ScPdCu (space group Cmcm), (100) surface, 8.5 Å film | HSE06 | calculated band-gap energy: 0.00 eV
WPt9Cu2 (space group P4/mmm, #123) | r2SCAN | lattice constant a: 3.899 Å | lattice parameter c: 11.61 Å
WCr (space group P4/nmm), (001) surface, 6.0 Å film | HSE12s (remark: doubtful: it includes the strain energy of another functional's geometry) | surface energy σ: 4.25 J m⁻²
GeSiC2 (space group Ama2, #40), (100)-oriented surface, 13.2 Å slab | PBEsol (remark: doubtful: the cells may differ in a second way, such as a distortion that only some of them made, so their differences needn't come from the stated change) | surface energy σ: 0.05 J m⁻²
InAlP2 (space group Cm, #8), neutral F interstitial, 36-atom supercell, elemental reference states | PBEsol | E_f: -2.17 eV
Hf3Zr3IrSb2 (space group P31m, #157), Mn replacing Zr, substituted fraction x = 1/9 | HSE06 | DOS within ~0.4 eV of EF: 0.507 states/eV per atom | spin polarization near EF: 4.03 % | total spin magnetic moment of the cell: 4.102 μB | maximum spin magnetic moment on a single atom: 4.499 μB
SbSeO (space group C2) | r²SCAN+D3(BJ) | average volume per atom: 21.3 Å3/atom
Sc3ZrCo8 (space group R3m), neutral Sc vacancy (next to 12 Co, 3 Sc and 1 Zr), 36-atom cell | r2SCAN | spin polarization near EF: -46.86 % | total spin magnetic moment of the cell: 25.02 μB | maximum spin magnetic moment on a single atom: 1.592 μB
Si2SeS (space group P1, #1) | r²SCAN+rVV10 | ΔHf: -0.43 eV per atom
La2Ni4GaSi3 (space group P-4m2, #115), neutral Ga-on-Si antisite defect (4-fold site), cell size N_atoms = 30 | LDA | DOS within ~0.4 eV of EF: 0.730 states/eV per atom
LaInOSe2 (space group Aem2), Lu substituting for La, 1 in 8 | rev-vdW-DF2 | calculated largest energy gap near the Fermi level: 0.949 eV | calculated occupied-unoccupied gap: 0.949 eV
LiMg2Ni3H9 (space group P-3m1, #164) | mBEEF | calculated band-gap energy: 0.00 eV
NbCoB2 (space group Pnma), (010) surface, 6.3 Å film | r2SCAN | DOS within ~0.2 eV of EF: 0.547 states/eV per atom
MgCu2O4 (space group Imma, #74), neutral Cu monovacancy (6-fold site), cell size N_atoms = 28 | r2SCAN (remark: doubtful) | mean radial displacement of the defect's first coordination shell (positive outward): 0.264 Å | greatest distance moved by any host atom: 0.442 Å
Al2S3 (space group I4_1md, #109) | PBEsol | bulk modulus K: 31 GPa
Hg2Zn2Se3Te (space group R3m, #160), neutral Zn monovacancy (site 2 of 2), cell size N_atoms = 32 | PBEsol | calculated occupied-unoccupied gap: 0.000 eV
Y4Ir2Pd (space group R-3m, #166), (10-11)-oriented surface, 8.2 Å slab | PBEsol | DOS within ~0.2 eV of EF: 0.807 states/eV per atom
SrCaGeO4 (space group Cmcm, #63) | PBEsol (remark: doubtful: it relaxed to a cell whose proportions differ from the given one's by over 8%) | ΔHf: -2.57 eV per atom
HgSe, neutral Hg monovacancy in a sheet, cell size N_atoms = 32 | r²SCAN+rVV10 | electron affinity: 4.03 eV
MgRuIn2 (space group Cmcm), (010) surface, 10.5 Å film | SevenNet-0 (machine-learned potential) | surface energy σ: 0.48 J m⁻²
NbWMo (space group C2/m, #12) | HSE06 (remark: doubtful: it includes the strain energy of another functional's geometry) | ΔHf: -0.07 eV per atom
SrMgGa4 (space group P-6m2, #187) | PBEsol | calculated band-gap energy: 0.00 eV
Y2Pt2Bi (space group P4/mbm, #127), (100)-oriented surface, 15.8 Å slab | AM05 (remark: doubtful: it includes the strain energy of another functional's geometry) | surface energy σ: 1.37 J m⁻²
Ti2Mo3S10 (space group Cm), sheet, 2 layers | r2SCAN | DOS within ~0.2 eV of EF: 0.316 states/eV per atom